We ran r2SCAN on Cu3Ga4 (C2/m, no. 12) and found that its optical reflectivity R at 450 nm is 75 %, its optical reflectivity R at 550 nm is 72 %, its optical reflectivity R at 633 nm is 69 % and its optical reflectivity R at 650 nm is 69 %.

When Cu4NiY (P-6m2, no. 187) is calculated with r2SCAN, the elastic modulus c11 is 199 GPa, the elastic modulus c12 is 96.9 GPa, the elastic modulus c13 is 91.9 GPa, the elastic modulus c33 is 237 GPa and the elastic modulus c44 is 52.5 GPa.

When O2Ti (Pnma, no. 62) is calculated with r2SCAN+SOC, the valence-band spin splitting Δv is 0.00 meV, the α (VB spin splitting) is 0.00 eV Å, the energy separation of the spin-split conduction bands is 0.00 meV and the conduction-band spin-splitting coefficient α is 0.00 eV Å.

We ran r2SCAN+U shifted to the HSE06 gap on K2Ce2CoO6 (C2/m) and found that its n∞ is 1.89, its high-frequency dielectric constant is 3.59, its n(589 nm) is 1.95, its long-wavelength birefringence is 0.214, its Δn at 589 nm is 0.246 and its Abbe number is 22.

We ran r2SCAN on GaLiPdTi (F-43m, no. 216) and found that its ΔE(VB1–VB2) is 0.18 eV.

When Br6CsCuMn (P1, no. 1) is calculated with r2SCAN+U+rVV10, the me* at 10° from b is 7.8 m_e, the me* (17° from a*) is 16 m_e and the electron effective mass at 9° from the normal to the ab plane is 50 m_e.

We ran r2SCAN on FeGaHf2 (P4/mmm, no. 123) and found that its ΔHf is -0.3 eV atom⁻¹.

We ran r2SCAN+SOC on OS8 (Pca21, no. 29) and found that its valence-band spin splitting Δv is 0.00 meV and its energy separation of the spin-split conduction bands is 0.00 meV.